According to GGA-PBEsol, K$_2$AsOF$_5$ in I4mm, no. 107 (remark: doubtful) has a hole eff. mass (directional harmonic avg.) of 3.875 m0. According to HSE, PdAg in Fd$\bar{3}$m, no. 227 (remark: doubtful: it includes the strain energy of another functional's geometry) has an E$_f$ of -0.12 eV atom⁻¹. According to rev-vdW-DF2, ordered Zr$_{0.5}$Ti$_{0.5}$Te$_2$ in C2/m, no. 12 has an average DOS within approximately ±0.2 eV of the Fermi level of 0.417 states/eV per atom. At the HISS level, CsBrCl$_2$ in R$\bar{3}$m, no. 166 shows a computed minimum direct band gap of 4.562 eV.